{"formula": "the reaction Ru(CH3C(O)CHC(CH2)O)(acac)(CO)2* → Ru(acac)(CO)2* + CH3C(O)CHC(CH2)O* on Ru(10-15)", "case": "acac: acetylacetonate", "xc": "harmonic transition-state theory on optB88-vdW//rev-vdW-DF2", "remark": "the same calculation in rev-vdW-DF2 missed its lab check on barriers; the barrier may be far too high, as the path may not begin at the reactant's lowest pose", "log10 kf(200 °C) in s⁻¹": 8.3, "log10 kf(300 °C) in s⁻¹": 9.1, "log10 kf(400 °C) in s⁻¹": 9.7, "log10 of the reverse rate constant in s⁻¹ at 300 °C, per site at unit coverages": -1.4}
{"formula": "2H-WSe2", "sg": "P63/mmc", "case": "interstitial H next to interstitial H, 2H polytype, at the measured lattice, charge 0, Ci but nearly C2h symmetry, local vibrational mode: the 2nd highest of 5, mainly a rattling of the whole H2 molecule", "xc": "r²SCAN", "isotope shift of the harmonic frequency on replacing both H atoms of the defect with D [cm⁻¹]": -198.6, "harmonic frequency ratio r = ω(H,H)/ω(D,D) for the doubly deuterated defect": 1.400}
{"formula": "gas-phase dissociation SiF4(thf)⁻ (in loosely held pieces) → SiF3(thf) + F⁻", "case": "thf: tetrahydrofuran", "xc": "ωB97M-V//ωB97X-D3(BJ)", "remark": "not checked against measurements; the ion is at best metastable; a dipole-bound anion wouldn't show in this basis", "ΔE_diss(0 K) [eV]": 3.27}
{"formula": "the gas-phase dissociation CF3CH=CF2 → CF2CHCF2 + F", "case": "parent molecule: 1,1,3,3,3-pentafluoropropene", "xc": "B2GP-PLYP-D3(BJ)//ωB97X-D3(BJ)", "remark": "not checked against measurements", "bond dissociation energy (BDE) at 0 K [eV]": 4.98}
{"formula": "PhEt adsorbed on hydroxylated α-Al2O3(0001), with 15.3 bridging OH per nm²", "case": "0.73 intact molecules per nm²", "xc": "rev-vdW-DF2//r2SCAN+rVV10", "remark": "not checked against measurements", "adsorption energy, defined as E(adsorbate/surface) − E(surface) − E(free adsorbate) [eV]": -0.58}
{"formula": "Ge(100)-(2×1), with one H on each dimer atom", "case": "band of the antisymmetric C-H stretch of CH3 bonded to Si (6 modes per cell) at the reacting site after the step Ge-H* + SiMe3(NMe2) → Ge-SiMe3* + HNMe2, 1.3 nm² cell", "xc": "GGA-PBEsol", "remark": "not checked against measurements; the product may have lower forms", "infrared intensity per cell for polarization perpendicular to the surface [km/mol]": 6.1}
{"formula": "BCl3 adsorbate on monoclinic HfO2(001) bearing 7.6 bridging F per nm² from fluorination", "case": "0.95 intact molecules per nm²", "xc": "rev-vdW-DF2//r2SCAN+rVV10", "remark": "not checked against measurements; partly dissociated, with a bond stretched by over 18%; one of several forms of this termination; the surface is metastable, as it has a lower form", "adsorption energy, defined as E(adsorbate/surface) − E(surface) − E(free adsorbate) [eV]": -1.17}
{"formula": "H3PO4 + Sn(OH)3(OGa(OH)2(H2O)) → P(O)(OH)2(OGa(OH)2(H2O)) + Sn(OH)4 (in aqueous solution)", "case": "un-ionized molecules at 1 M in pure water, without explicit solvation", "xc": "r2SCAN-D4/SMD//B3LYP-D4", "remark": "checked against only a few measurements", "G(products) − G(reactants) at 25 °C [kJ/mol]": -36.0}
{"formula": "the reaction Si3H8* → SiH3SiHSiH3* + H* on Si-terminated C54-TiSi2(111) precovered with 8.8 Si per nm²", "case": "1.36 nm² cell", "xc": "harmonic transition-state theory on RPBE//rev-vdW-DF2", "remark": "the reactant is unbound in this method, so this means little", "log10 kf(200 °C) in s⁻¹": 3.3, "log10 kf(300 °C) in s⁻¹": 4.8, "log10 kf(400 °C) in s⁻¹": 5.9}
{"formula": "amorphous TiO2 with 4.1 OH per nm²", "case": "reaction O-[C3H9Si]* + HfCl4 → O-HfCl3* + [C3H9Si]Cl at a full inhibitor layer of (dimethylamino)trimethylsilane (bound by SiMe3(NMe2) + H* → SiC3H9* + C2H7N; 3.4 per nm²), less one molecule per cell,, 1.46 nm² cell, gas at 10 Pa", "xc": "transition-state theory on ωB97M-V//r2SCAN+rVV10", "remark": "not checked against measurements; one patch of a glass that a learned potential made; with estimated vibrations", "log10 of the net rate per site in s⁻¹ at 150 °C, ignoring competing reactions": -9.3, "log10 of the net rate per site in s⁻¹ at 250 °C, ignoring competing reactions": -5.1, "log10 of the net rate per site in s⁻¹ at 350 °C, ignoring competing reactions": -2.1}
{"formula": "H-terminated Si(100)-(2×1) (one H per dimer atom)", "case": "Cl atom (in Cl3Sn; bonded to Sn; one of 3 alike) of reacted SnCl4 (split into Cl3Sn (on Si) and Cl (on Si)), surface coverage 0.85 nm⁻²", "xc": "r2SCAN+rVV10", "remark": "other products may be lower", "Cl-Sn bond distance [Å]": 2.34, "height relative to the topmost heavy atom of the surface before adsorption [Å]": 3.1}
{"formula": "dissociative electron attachment to gas-phase RuOI2 yielding O⁻ and RuI2", "xc": "r2SCAN-D4//ωB97X-D3(BJ)", "remark": "not checked against measurements; a ground state's spin is unsure", "0 K thermochemical threshold energy [eV]": 3.27}